SiO2 on Si(111), O atom (bonded to 2 Si at 1.60 to 1.75 Å with an angle of 116°; 2.3 Å from the defect's centre; 1.0 Å into the amorphous SiO2 from the interface) at interstitial H (charge -1; 0.6 Å into the amorphous SiO2 from the interface) in a stack by r2SCAN ΔSCF on HSE06 geometries (remark: atoms' shifts narrowly missed their lab check; one small model of the interface) -> O 1s core-electron binding energy shift (ΔCEBE), zeroed at the interior average of the amorphous SiO₂ film without the defect -2.42 eV
amorphous In-Ga-Zn oxide (In:Ga:Zn = 1:1:2), O atom (neighbours Zn at 1.88 Å (which has 4 O), In at 2.13 Å (5 O), In at 2.26 Å (6 O), In at 2.48 Å (6 O)), defect-free, quenched sample 2 by r2SCAN ΔSCF (remark: not checked against measurements; a learned potential made the glass) -> ΔEB(O 1s) with respect to the pristine-film O average -0.45 eV
amorphous HfO2 on amorphous In3GaZn2O8, O atom (bonded to 1 H at 0.98 Å, 1 Ga at 1.93 Å and 1 In at 2.24 Å; bonded to the added H; 6.1 Å into the amorphous In3GaZn2O8 from the interface) at Sn on In's site with added H (charge +2; 4.4 Å into the amorphous In3GaZn2O8 from the interface) in a stack by r2SCAN ΔSCF on HSE06 geometries (remark: atoms' shifts narrowly missed their lab check; one small model of the interface) -> ΔBE (O 1s, same atom, with defect minus without) 2.59 eV
monoclinic HfO2(001) on amorphous SiO2, O atom (bonded to 1 Si at 1.66 Å and 2 Hf at 2.18 to 2.26 Å; 2.1 Å from the defect's centre; 0.1 Å into the amorphous SiO2 from the interface) at an O vacancy (charge +2; 0.5 Å into the monoclinic HfO2 from the interface) in a stack by PBEsol ΔSCF on HSE06 geometries (remark: atoms' shifts narrowly missed their lab check; one small model of the interface; atoms move off their sites) -> ΔBE (O 1s, same atom, with defect minus without) 0.88 eV, O 1s core-level shift in the initial-state approximation, with respect to the same atom in the absence of the defect 0.94 eV, final-state term of ΔEB(O 1s) relative to the same atom in the defect-free model -0.06 eV
low-density amorphous InGaZnO₄ (5.53 g/cm³), O atom (of a hydroxyl; neighbours Zn at 1.96 Å (which has 5 O), In at 2.12 Å (4 O); H at 0.967 Å; 0.97 Å from the defect) at interstitial H (charge -1; as a hydroxyl; nearest metals Zn at 2.4 Å, Ga at 2.5 Å, In at 2.5 Å, In at 2.8 Å and Ga at 3.2 Å) by r2SCAN ΔSCF (remark: a learned potential made the glass; metals trap two of the electrons, and in HSE06 such forms are almost never as stable as charge +1; includes a lasting rearrangement of the glass; without the cell's charged background, about 0.2 eV higher per unit of positive charge) -> ΔEB(O 1s) with respect to the pristine-film O average 0.99 eV
monoclinic HfO2 (P21/c), Au on Hf's site, charge -3, atom: O with 3 Hf at 2.04 to 2.15 Å, 2.4 Å from the defect by PBEsol ΔSCF on r2SCAN geometries (remark: such values missed their lab check) -> oxygen 1s core-electron binding energy minus its value at the same site in the defect-free lattice -1.32 eV, ΔEB(O 1s) relative to the perfect-crystal O site average -1.08 eV
amorphous In-Ga-Zn-O (In:Ga:Zn = 2:1:1), O atom (of a hydroxyl; neighbours Ga at 1.87 Å (which has 4 O), Ga at 1.94 Å (6 O); H at 1.007 Å; 1.01 Å from the defect) at interstitial H (charge +1; as a hydroxyl; nearest metals Ga at 2.3 Å, In at 2.4 Å, Ga at 2.5 Å, Ga at 2.8 Å and In at 3.0 Å) by r2SCAN ΔSCF (remark: a learned potential made the glass; without the cell's charged background, about 0.2 eV higher per unit of positive charge) -> ΔEB(O 1s) with respect to the pristine-film O average 1.61 eV
4H-SiC/SiO₂ heterostructure formed on the polar faces (model no. 3), O atom (bonded to 2 Si at 1.61 Å with an angle of 158°; 5.4 Å into the amorphous SiO2 from the interface at the Si face (0001) of 4H-SiC) in a stack by PBEsol ΔSCF on HSE06 geometries (remark: atoms' shifts narrowly missed their lab check; one small model of the interface) -> ΔEB(O 1s) referenced to the average line position inside the a-SiO₂ layer 0.08 eV, O 1s binding energy shift without final-state screening, measured from the average line inside the amorphous SiO₂ 0.00 eV, core-hole screening contribution to the O 1s shift with respect to the average line in the interior of the amorphous SiO₂ 0.08 eV
cassiterite (tin(IV) oxide), Ca_Sn defect, charge -2, atom: O with 2 Sn at 1.97 to 1.99 Å and 1 Ca at 2.25 Å, 2.2 Å from the defect by PBEsol ΔSCF on r2SCAN geometries (remark: such values missed their lab check) -> O 1s core-level shift relative to the perfect crystal -1.53 eV
amorphous In-Ga-Zn-O (In:Ga:Zn = 2:2:1), O atom (neighbours Ga at 1.80 Å (which has 4 O), Zn at 2.06 Å (5 O), In at 2.09 Å (6 O)), pristine, quenched model 4 by LAK ΔSCF on r2SCAN geometries (remark: not checked against measurements; a learned potential made the glass) -> ΔEB(O 1s) with respect to the pristine-film O average -0.72 eV
quartz (silicon(IV) oxide) (P3₂21, #154), Mg_Si–S_O complex, charge 0, atom: O with 1 Si at 1.68 Å, 1 S at 1.74 Å and 1 Mg at 2.06 Å, 1.3 Å from the defect by HSE06 ΔSCF on r2SCAN geometries (remark: such values missed their lab check) -> O 1s core-level shift relative to the perfect crystal 0.77 eV
bare, unpassivated (-111) surface of the monoclinic polymorph of ZrO₂, O atom (in ClMoO2; bonded to Mo, and to Zr of the surface; one of 2 alike) of the adsorbed product of the step MoO2Cl2 → MoO2Cl* + Cl*, 0.75 nm⁻² coverage by PBEsol ΔSCF on r2SCAN+rVV10 geometries (remark: not checked against measurements; the product may have lower forms) -> O 1s core-electron binding energy shift (ΔCEBE) relative to O bound to Mo in an isolated MoO₂Cl₂ molecule -2.12 eV
a-In-Ga-O (cation ratio In:Ga = 3:1), O atom (neighbours Ga at 1.91 Å (which has 5 O), Ga at 1.93 Å (5 O), In at 2.13 Å (5 O); 3.03 Å from the defect) at an O vacancy (charge 0; the missing O was bonded to 1 In and 2 Ga; nearest metals Ga at 2.0 Å, In at 2.0 Å, Ga at 2.7 Å, Ga at 3.2 Å and In at 3.5 Å) by r2SCAN ΔSCF (remark: not checked against measurements; a learned potential made the glass) -> ΔEB(O 1s) with respect to the pristine-film O average 0.05 eV
monolayer MoS₂ capped with amorphous HfO₂, O atom (bonded to 5 Hf at 2.13 to 2.79 Å; 2.3 Å from the defect's centre; 6.1 Å into the amorphous HfO2 from the interface) at an O vacancy (charge +2; 6.1 Å into the amorphous HfO2 from the interface) in a stack by HSE06 ΔSCF on HSE06+D3(BJ) geometries (remark: atoms' shifts narrowly missed their lab check; one small model of the interface; includes a wider rearrangement of the stack) -> O 1s core-electron binding energy shift (ΔCEBE), zeroed at the interior average of the amorphous HfO₂ film without the defect 0.49 eV
all-amorphous Al₂O₃-on-In₃GaZn₂O₈ stack, O atom (bonded to 1 H at 0.98 Å, 1 Zn at 1.99 Å and 1 In at 2.15 Å; bonded to the added H; 1.5 Å into the amorphous In3GaZn2O8 from the interface) at an O vacancy with added 2 H (charge +4; 2.0 Å into the amorphous In3GaZn2O8 from the interface) in a stack by r2SCAN ΔSCF on HSE06 geometries (remark: atoms' shifts narrowly missed their lab check; one small model of the interface; includes a wider rearrangement of the stack; the passivant doesn't stay bonded at the defect) -> ΔBE (O 1s, same atom, with defect minus without) 2.61 eV
a-In-Zn-O (cation ratio In:Zn = 1:3), O atom (of those within 4 Å) whose 1s level changes most at an O vacancy holding two H (charge 0) by r2SCAN ΔSCF (remark: not checked against measurements; a learned potential made the glass; some sites include a lasting rearrangement of the glass) -> O 1s core-level shift (CLS) averaged over 4 sites and referenced to the mean O binding energy in the defect-free film -0.16 eV, O 1s binding energy minus its mean over O atoms in the defect-free film, lowest of 4 sites -0.41 eV, highest O 1s core-level shift among 4 sites, relative to the mean O 1s binding energy of the defect-free film 0.07 eV, 1σ spread of the O 1s core-level binding-energy shift over 4 sites 0.25 eV